Simulation summary

[HSE06] LaGaGe2O7 (space group P21/c): net moment = 0.0 μB per atom